{"formula": "Ta3Pt3Cu4", "sg": "P3m1, trigonal", "xc": "MACE-MPA-0 (machine-learned potential)", "K0 [GPa]": 177}
{"formula": "Mg2SnSiN4", "sg": "I-4, tetragonal", "xc": "MACE-MPA-0 (machine-learned potential)", "V/N [Å³ per atom]": 13}
{"formula": "Pb2CdSnTe4", "sg": "Cccm, orthorhombic", "case": "+0.8% [100] uniaxial strain", "xc": "mBEEF", "theoretical bandgap energy [eV]": 0.0}
{"formula": "InGa3Al2As2Sb4", "sg": "P1", "case": "P1 order with 50% unlike pairs", "xc": "PET-MAD-S 1.6 (machine-learned potential)", "V/N [Å³ per atom]": 28}